Calculated properties

Ca<sub>3</sub>Ga<sub>3</sub>NbSi<sub>2</sub>O<sub>14</sub> [P321] was studied in r2SCAN shifted to the HSE06 gap, where its refractive index at long wavelengths equals 1.80, its electronic permittivity equals 3.25, its refractive index at 589 nm equals 1.83, its birefringence at long wavelengths equals 0.052, its birefringence at 589 nm equals 0.058 and its Abbe number equals 43.